Computed values

compound & space group & method & result \\
\hline
LaZnPO & P4/nmm & the study of doping limits (r2SCAN+rVV10, against HSE06's band edges) & n-type Fermi-level limit below E$_C$ 0.00 eV; Fermi-level limit for hole doping, measured upward from the top of the valence band 0.06 eV; lower of the n-type and p-type doping limits 0.00 eV \\
Ba$_4$TiBi$_4$ & P-43n & the study of doping limits (r2SCAN+rVV10, against HSE06's band edges) & n-type Fermi-level limit below E$_C$ 0.14 eV; Fermi-level limit for hole doping, measured upward from the top of the valence band 0.24 eV \\
MgGa$_2$SnN$_4$ & I-42m & the study of doping limits (r2SCAN, against HSE06's band edges) & n-type Fermi-level limit below E$_C$ 0.24 eV; Fermi-level limit for hole doping, measured upward from the top of the valence band 1.48 eV \\
LiLaSe2 & No. 166 & the study of doping limits (r2SCAN, against HSE06's band edges) & n-type Fermi-level limit below E$_C$ -0.28 eV; Fermi-level limit for hole doping, measured upward from the top of the valence band 0.92 eV; lower of the n-type and p-type doping limits -0.28 eV \\
Ba$_2$CdTe$_3$ & Pnma & the study of doping limits (r2SCAN, against HSE06's band edges) & n-type Fermi-level limit below E$_C$ 0.33 eV; Fermi-level limit for hole doping, measured upward from the top of the valence band -0.26 eV \\
RbCu$_2$I$_3$ & Pnma & the study of doping limits (r2SCAN+rVV10, against HSE06's band edges) & n-type Fermi-level limit below E$_C$ 2.32 eV; Fermi-level limit for hole doping, measured upward from the top of the valence band 0.15 eV \\
beta-Ca$_3$Al$_2$N$_4$ & - & the study of doping limits (r2SCAN+rVV10, against HSE06's band edges) & n-type Fermi-level limit below E$_C$ 0.59 eV; Fermi-level limit for hole doping, measured upward from the top of the valence band 0.26 eV \\
MgZn4Se5 & P3m1 & the study of doping limits (r2SCAN+rVV10, against HSE06's band edges) & n-type Fermi-level limit below E$_C$ -0.04 eV; Fermi-level limit for hole doping, measured upward from the top of the valence band -0.24 eV; max(n-type doping limit below CBM, p-type doping limit above VBM) -0.04 eV \\
Sr2AlSbO6 & Fm-3m & the study of doping limits (r2SCAN, against HSE06's band edges) & n-type Fermi-level limit below E$_C$ 0.84 eV; Fermi-level limit for hole doping, measured upward from the top of the valence band 0.84 eV; lower of the n-type and p-type doping limits 0.84 eV \\
ordered Mg$_{0.2}$Cd$_{0.8}$S & I-4m2 & the study of doping limits (r2SCAN+rVV10, against HSE06's band edges) & n-type Fermi-level limit below E$_C$ -0.66 eV; Fermi-level limit for hole doping, measured upward from the top of the valence band 0.13 eV \\
BaSrTi$_2$O$_6$ (BST50) & I4mm & the study of doping limits (r2SCAN, against HSE06's band edges) & n-type Fermi-level limit below E$_C$ -1.10 eV; Fermi-level limit for hole doping, measured upward from the top of the valence band 0.97 eV; lower of the n-type and p-type doping limits -1.10 eV \\
Ga$_2$Se$_3$ (digallium triselenide) & C2/c & the study of doping limits (r2SCAN, against HSE06's band edges) & n-type Fermi-level limit below E$_C$ 0.57 eV; Fermi-level limit for hole doping, measured upward from the top of the valence band -0.14 eV \\
CuPt-ordered GaAlAs2 & R3m & the study of doping limits (r2SCAN, against HSE06's band edges) & n-type Fermi-level limit below E$_C$ -0.35 eV; Fermi-level limit for hole doping, measured upward from the top of the valence band -0.52 eV \\
Zn2PN3 & Cmc21 & the study of doping limits (r2SCAN+rVV10, against HSE06's band edges) & n-type Fermi-level limit below E$_C$ 0.73 eV; Fermi-level limit for hole doping, measured upward from the top of the valence band 0.49 eV \\
Cd$_2$Ge$_2$AsP$_3$ & C2 & the study of doping limits (r2SCAN, against HSE06's band edges) & n-type Fermi-level limit below E$_C$ -0.10 eV; Fermi-level limit for hole doping, measured upward from the top of the valence band -0.09 eV \\
orthorhombic dicalcium silicide & - & the study of doping limits (r2SCAN+rVV10, against HSE06's band edges) & n-type Fermi-level limit below E$_C$ -0.735 eV; Fermi-level limit for hole doping, measured upward from the top of the valence band -0.39 eV \\